A surface Hf atom (bonded to 6 O, and to C of the adsorbate; 1.6 Å below the adsorbate-free surface's top heavy atom) beside intact adsorbed pyrrole on hydroxylated monoclinic HfO2(-111) surface (2.3 terminal OH/nm², 2.3 bridging OH/nm²) (0.76 nm⁻² coverage) was studied in PBEsol ΔSCF on r2SCAN+rVV10 geometries (remark: its lab check passed, but had no case like this; less sure for a transition metal in a compound), where its hafnium 4f7/2 core-electron binding energy shift (ΔCEBE) from the same level in the substrate equals 0.17 eV.
A Hf atom (in C12H34HfN4; bonded to 4 N, and to O of the surface) of reacted Hf(NEtMe)4 (turned into C12H34HfN4 (with H2 from the slab, on O)) on α-cristobalite SiO2(101) with 4.9 single silanols per nm² (coverage 0.61 per nm²) was studied in PBEsol ΔSCF on r2SCAN+rVV10 geometries (remark: not checked against measurements; other products may be lower; less sure for a transition metal in a compound), where its Hf 4f7/2 core-level shift (CLS) referenced to Hf coordinated by 4 N in the free Hf(NEtMe)4 molecule equals 1.69 eV.